Formula  Space group  Theory  Remark  Formation energy [eV/atom]
La2AuZnSi2  P-6m2, No. 187  DFT (r2SCAN)  -  -0.82
Au2Cu8Ge  C2/m, No. 12  hybrid DFT (HSE06)  doubtful: it includes the strain energy of another functional's geometry  0.02
ZrSnS2Te2  Pm  HSE06+D3(BJ)  doubtful: it includes the strain energy of another functional's geometry  -0.83
ordered TiTa0.5Nb0.5C  P3m1, No. 156  hybrid DFT (HSE06)  -  -0.72
PbVAsO6  P312  r²SCAN+rVV10  -  -1.85
La6PtSe5  C2/m, No. 12  r²SCAN+SOC  doubtful: it includes the strain energy of another functional's geometry  -2.10
Sr4Po3S  Pm-3m, No. 221  SG4  doubtful: it includes the strain energy of another functional's geometry  -1.47
LaB2C6  P6/mmm, No. 191  MACE-MPA-0 (machine-learned potential)  -  -0.25
Ni5AlSe2  I4/mmm, No. 139  HSE06+D3(BJ)  doubtful: it includes the strain energy of another functional's geometry  -0.43
Nb2TiVS8  Cmmm, No. 65  DFT (r2SCAN)  -  -1.11
Y3Ni2AuIn3  P-62m, No. 189  AM05  doubtful: it includes the strain energy of another functional's geometry  -0.55
RuIrO4  Cmmm  DFT (LDA)  doubtful: it includes the strain energy of another functional's geometry  -1.35